First-principles data

CO₅Sr₃ (I4/mcm), holes by r2SCAN+SOC → thermopower S with 1e+18 carriers/cm³ at 900 K 816 uV/K, thermopower S with 1e+19 carriers/cm³ at 900 K 618 uV/K, thermopower S with 1e+20 carriers/cm³ at 900 K 422 uV/K, thermopower S with 1e+21 carriers/cm³ at 900 K 237 uV/K
BaIn₂O₄ (Pnma), electrons by HSE06+SOC → thermopower S with 1e+18 carriers/cm³ at 900 K -474 uV/K, thermopower S with 1e+19 carriers/cm³ at 900 K -280 uV/K, thermopower S with 1e+20 carriers/cm³ at 900 K -113 uV/K
Al₄CdSSb₄ (R3m), electrons by r2SCAN+SOC (remark: The undoped crystal's own electrons and holes change the coefficient by 10 μV/K or more up to 10¹⁸ per cm³ at 900 K, and the second set's often at heavier doping and lower temperature too. Those values hang on the gap, and on giving electrons and holes the same relaxation time. r2SCAN usually makes a gap too narrow. HSE06 gives these bands a gap of 1.14 eV) → thermopower S with 1e+18 carriers/cm³ at 900 K -434 uV/K, thermopower S with 1e+19 carriers/cm³ at 900 K -256 uV/K, thermopower S with 1e+20 carriers/cm³ at 900 K -117 uV/K
BaMgSi (Pnma), electrons by HSE06+SOC → thermopower S with 1e+18 carriers/cm³ at 900 K 17 uV/K, thermopower S with 1e+19 carriers/cm³ at 900 K -90 uV/K, thermopower S with 1e+20 carriers/cm³ at 900 K -221 uV/K, thermopower S with 1e+21 carriers/cm³ at 900 K -98 uV/K
YCuS2 (Pnma), electrons by HSE06+SOC → thermopower S with 1e+18 carriers/cm³ at 900 K -727 uV/K, thermopower S with 1e+19 carriers/cm³ at 900 K -529 uV/K, thermopower S with 1e+20 carriers/cm³ at 900 K -331 uV/K, thermopower S with 1e+21 carriers/cm³ at 900 K -147 uV/K
SSr₃Te₂ (P-3m1), holes by r2SCAN+SOC → thermopower S with 1e+18 carriers/cm³ at 900 K 582 uV/K, thermopower S with 1e+19 carriers/cm³ at 900 K 386 uV/K, thermopower S with 1e+20 carriers/cm³ at 900 K 204 uV/K, thermopower S with 1e+21 carriers/cm³ at 900 K 84 uV/K
stibnite (antimony(III) sulfide), electrons by r2SCAN+SOC → thermopower S with 1e+18 carriers/cm³ at 900 K -647 uV/K, thermopower S with 1e+19 carriers/cm³ at 900 K -449 uV/K, thermopower S with 1e+20 carriers/cm³ at 900 K -253 uV/K, thermopower S with 1e+21 carriers/cm³ at 900 K -78 uV/K
S₃SeSnSr₂ (Ama2), holes by HSE06+SOC → thermopower S with 1e+18 carriers/cm³ at 900 K 724 uV/K, thermopower S with 1e+19 carriers/cm³ at 900 K 525 uV/K, thermopower S with 1e+20 carriers/cm³ at 900 K 328 uV/K, thermopower S with 1e+21 carriers/cm³ at 900 K 137 uV/K
hafnium nitride iodide (HfNI) (R-3m), holes by r2SCAN+SOC (remark: The undoped crystal's own electrons and holes change the coefficient by 10 μV/K or more up to 10¹⁸ per cm³ at 900 K, and the second set's often at heavier doping and lower temperature too. Those values hang on the gap, and on giving electrons and holes the same relaxation time. r2SCAN usually makes a gap too narrow. HSE06 gives these bands a gap of 1.32 eV) → thermopower S with 1e+18 carriers/cm³ at 900 K 330 uV/K, thermopower S with 1e+19 carriers/cm³ at 900 K 389 uV/K, thermopower S with 1e+20 carriers/cm³ at 900 K 208 uV/K, thermopower S with 1e+21 carriers/cm³ at 900 K 66 uV/K
ordered Hg₀.₅Zn₀.₅S (Cm), electrons by r2SCAN+SOC → thermopower S with 1e+18 carriers/cm³ at 900 K -372 uV/K, thermopower S with 1e+19 carriers/cm³ at 900 K -193 uV/K, thermopower S with 1e+20 carriers/cm³ at 900 K -71 uV/K
Ba₂O₆Sc₂Sr (I4/mmm), electrons by r2SCAN+SOC → thermopower S with 1e+18 carriers/cm³ at 900 K -660 uV/K, thermopower S with 1e+19 carriers/cm³ at 900 K -462 uV/K, thermopower S with 1e+20 carriers/cm³ at 900 K -264 uV/K, thermopower S with 1e+21 carriers/cm³ at 900 K -79 uV/K
YBiO4 (P21/c), electrons by HSE06+SOC → thermopower S with 1e+18 carriers/cm³ at 900 K -543 uV/K, thermopower S with 1e+19 carriers/cm³ at 900 K -347 uV/K, thermopower S with 1e+20 carriers/cm³ at 900 K -167 uV/K, thermopower S with 1e+21 carriers/cm³ at 900 K -55 uV/K
rutile TiO2 (P42/mnm), holes by HSE06+SOC → thermopower S with 1e+18 carriers/cm³ at 900 K 727 uV/K, thermopower S with 1e+19 carriers/cm³ at 900 K 528 uV/K, thermopower S with 1e+20 carriers/cm³ at 900 K 332 uV/K, thermopower S with 1e+21 carriers/cm³ at 900 K 149 uV/K
YNb3S6 (P63/mcm), holes by HSE06+SOC → thermopower S with 1e+18 carriers/cm³ at 900 K 421 uV/K, thermopower S with 1e+19 carriers/cm³ at 900 K 399 uV/K, thermopower S with 1e+20 carriers/cm³ at 900 K 222 uV/K, thermopower S with 1e+21 carriers/cm³ at 900 K 101 uV/K
AlCuSTe (Cc), holes by r2SCAN+SOC → thermopower S with 1e+18 carriers/cm³ at 900 K 688 uV/K, thermopower S with 1e+19 carriers/cm³ at 900 K 491 uV/K, thermopower S with 1e+20 carriers/cm³ at 900 K 304 uV/K, thermopower S with 1e+21 carriers/cm³ at 900 K 163 uV/K
M-yttrium niobate, holes by r2SCAN+SOC → thermopower S with 1e+18 carriers/cm³ at 900 K 807 uV/K, thermopower S with 1e+19 carriers/cm³ at 900 K 608 uV/K, thermopower S with 1e+20 carriers/cm³ at 900 K 411 uV/K, thermopower S with 1e+21 carriers/cm³ at 900 K 224 uV/K
Ca₃LiO₆Sb (R-3c), holes by r2SCAN+SOC → thermopower S with 1e+18 carriers/cm³ at 900 K 866 uV/K, thermopower S with 1e+19 carriers/cm³ at 900 K 668 uV/K, thermopower S with 1e+20 carriers/cm³ at 900 K 470 uV/K, thermopower S with 1e+21 carriers/cm³ at 900 K 272 uV/K
NbCl4 (C2/m), holes by r2SCAN+SOC (remark: The undoped crystal's own electrons and holes change the coefficient by 10 μV/K or more up to 10¹⁹ per cm³ at 900 K, and the second set's often at heavier doping and lower temperature too. Those values, of which some even have their sign reversed, hang on the gap, and on giving electrons and holes the same relaxation time. r2SCAN usually makes a gap too narrow. HSE06 gives these bands a gap of 2.02 eV; The holes are so heavy that they may hop rather than move in bands, which the calculation assumes) → thermopower S with 1e+18 carriers/cm³ at 900 K -654 uV/K, thermopower S with 1e+19 carriers/cm³ at 900 K 337 uV/K, thermopower S with 1e+20 carriers/cm³ at 900 K 379 uV/K, thermopower S with 1e+21 carriers/cm³ at 900 K 174 uV/K
CaSe₆Sn₅ (C2/m), holes by HSE06+SOC → thermopower S with 1e+18 carriers/cm³ at 900 K 66 uV/K, thermopower S with 1e+19 carriers/cm³ at 900 K 297 uV/K, thermopower S with 1e+20 carriers/cm³ at 900 K 213 uV/K, thermopower S with 1e+21 carriers/cm³ at 900 K 83 uV/K
Li₃Sn₄Zn₂ (P6₃/mmc), holes by HSE06+SOC → thermopower S with 1e+18 carriers/cm³ at 900 K 22 uV/K, thermopower S with 1e+19 carriers/cm³ at 900 K 22 uV/K, thermopower S with 1e+20 carriers/cm³ at 900 K 22 uV/K, thermopower S with 1e+21 carriers/cm³ at 900 K 25 uV/K
BaZrTeO6 (P-31c), electrons by HSE06+SOC → thermopower S with 1e+18 carriers/cm³ at 900 K -652 uV/K, thermopower S with 1e+19 carriers/cm³ at 900 K -454 uV/K, thermopower S with 1e+20 carriers/cm³ at 900 K -261 uV/K, thermopower S with 1e+21 carriers/cm³ at 900 K -89 uV/K
Bi₃S₃Se (P2₁/m), holes by r2SCAN+SOC (remark: The undoped crystal's own electrons and holes change the coefficient by 10 μV/K or more up to 10²¹ per cm³ at 300 K, up to 10²¹ at 600 K and up to 10²¹ at 900 K, and the second set's often at heavier doping and lower temperature too. Those values, of which some even have their sign reversed, hang on the overlap, and on giving electrons and holes the same relaxation time. r2SCAN can close a real gap. HSE06 gives these bands no gap) → thermopower S with 1e+18 carriers/cm³ at 900 K -12 uV/K, thermopower S with 1e+19 carriers/cm³ at 900 K -12 uV/K, thermopower S with 1e+20 carriers/cm³ at 900 K -13 uV/K, thermopower S with 1e+21 carriers/cm³ at 900 K -23 uV/K
InLaSe₂ (Amm2), holes by r2SCAN+SOC (remark: The undoped crystal's own electrons and holes change the coefficient by 10 μV/K or more up to 10¹⁸ per cm³ at 300 K, up to 10¹⁹ at 600 K and up to 10²⁰ at 900 K, and the second set's often at heavier doping and lower temperature too. Those values hang on the gap, and on giving electrons and holes the same relaxation time. r2SCAN usually makes a gap too narrow. HSE06 gives these bands a gap of 0.32 eV) → thermopower S with 1e+18 carriers/cm³ at 900 K 64 uV/K, thermopower S with 1e+19 carriers/cm³ at 900 K 100 uV/K, thermopower S with 1e+20 carriers/cm³ at 900 K 169 uV/K
Sr2SnS3 (Immm), electrons by HSE06+SOC → thermopower S with 1e+18 carriers/cm³ at 900 K -669 uV/K, thermopower S with 1e+19 carriers/cm³ at 900 K -471 uV/K, thermopower S with 1e+20 carriers/cm³ at 900 K -276 uV/K, thermopower S with 1e+21 carriers/cm³ at 900 K -92 uV/K